Computed values

## Al3Ag8Sr3 in C2/m
DFT-r2SCAN results
imaginary dielectric function ε_2 (interband only) at 3 eV: 6.7
imaginary dielectric function ε_2 (interband only) at 5 eV: 3.8

## WLa2N4 in Fddd
DFT-r2SCAN results
B_0: 119 GPa

## CoLa2B10 in Pbam
DFT-r2SCAN results
avg. Bader vol. (La): 18.6 Å3
avg. Bader vol. (Co): 11.0 Å3
avg. Bader vol. (B): 8.7 Å3

## ZrPoO in P4/nmm
r²SCAN+rVV10 shifted to the HSE06 gap results
refractive index n (λ → ∞): 3.48
ε_inf: 12.1
n(589 nm): 3.89
static electronic birefringence: 0.731
birefringence at a wavelength of 589 nm: 0.555
photon energy at which the direct absorption coefficient reaches 1 μm⁻¹: 1.34 eV

## Sr4P2IBr in R-3m
r²SCAN+rVV10 results
effective mass of electrons: 0.45 m_0

## MoInO4 in Cmmm
r²SCAN+U results
electron effective mass along the a axis: 0.85 m_0
electron effective mass along c: 2.3 m_0
m_e*[010]: 7.4 m_0

## Y3AsP2 in I4/mmm
DFT-r2SCAN results
CIE 1976 lightness: 66
CIELAB a*: 2
b* (CIELAB color): 1
chroma in the CIE L*a*b* colour space: 2

## AgSc2S in Cmcm
DFT-r2SCAN results
remark: metallic, and in good metals electrons carry most of the heat
Pugh's ratio B/G: 2.70
v_l: 5.33 km/s
transverse sound velocity: 2.65 km/s
average acoustic velocity: 2.98 km/s
T_Debye: 331 K
minimum phonon thermal conductivity: 0.82 W/(m·K)